Simulation summary

a hydrogen-like model (on r2SCAN's band mass) run on Ga2BiP (I-42d), Mg on Ga's site (remark: a hydrogen-like estimate) finished: defect's acceptor level, above the valence-band top = 0.01 eV, defect's deepest level, from the nearer band edge = 0.01 eV
r2SCAN, against HSE06's band edges run on KAlO2 (Pbca), Mg on Al's site finished: defect's acceptor level, above the valence-band top = 1.93 eV, defect's deepest level, from the nearer band edge = 1.93 eV, peak of the defect's emission = 2.71 eV, defect's classical barrier to capture = 1.49 eV
r2SCAN+rVV10, against HSE06's band edges run on BiAsTe3 (P21/m), Mn on As's site finished: defect's acceptor level, above the valence-band top = 0.10 eV, defect's deepest level, from the nearer band edge = 0.10 eV
r2SCAN, against HSE06's band edges run on InGa7O12 (P-1, triclinic), Hg atom occupying an In lattice site (Hg_In) finished: defect's acceptor level, above the valence-band top = 1.82 eV, defect's deepest level, from the nearer band edge = 1.82 eV
r2SCAN, against HSE06's band edges run on Mg2ZnS3 (Cc, monoclinic), Ag atom occupying a Mg lattice site (Ag_Mg) finished: defect's acceptor level, above the valence-band top = 1.58 eV
r2SCAN+rVV10, against HSE06's band edges run on MgCd2ZnSe4 (I-4, tetragonal), Na atom occupying a Zn lattice site (Na_Zn) finished: defect's acceptor level, above the valence-band top = 0.58 eV, defect's deepest level, from the nearer band edge = 0.58 eV
r2SCAN+rVV10, against HSE06's band edges run on Ag2Ga2Te3S (C2, monoclinic), Si atom occupying a S lattice site (Si_S) finished: defect's acceptor level, above the valence-band top = 0.66 eV, defect's deepest level, from the nearer band edge = 0.66 eV
a hydrogen-like model (on r2SCAN+rVV10's band mass) run on molybdenum disulfide (MoS2) (P6_3/mmc, hexagonal), Nb atom occupying a Mo lattice site (Nb_Mo) (remark: a hydrogen-like estimate) finished: defect's acceptor level, above the valence-band top = 0.09 eV, defect's deepest level, from the nearer band edge = 0.09 eV
r2SCAN, against HSE06's band edges run on Bi2TeO6 (Cmce), Sb on Te's site finished: defect's acceptor level, above the valence-band top = 0.48 eV, defect's deepest level, from the nearer band edge = 0.48 eV
r2SCAN, against HSE06's band edges run on Sn3GeO5 (P2_1, monoclinic), Cu atom occupying a Sn lattice site (Cu_Sn) finished: defect's acceptor level, above the valence-band top = 0.91 eV, defect's deepest level, from the nearer band edge = 0.91 eV
a hydrogen-like model (on r2SCAN+rVV10's band mass) run on MgHgTe2 (R3m, rhombohedral), Ag atom occupying a Hg lattice site (Ag_Hg) (remark: a hydrogen-like estimate) finished: defect's acceptor level, above the valence-band top = 0.04 eV, defect's deepest level, from the nearer band edge = 0.04 eV
r2SCAN, against HSE06's band edges run on CuCdAlS3 (Cm, monoclinic), Sb atom occupying a S lattice site (Sb_S) finished: defect's acceptor level, above the valence-band top = 1.00 eV, defect's deepest level, from the nearer band edge = 0.93 eV, peak of the defect's emission = 0.80 eV, defect's classical barrier to capture = 0.81 eV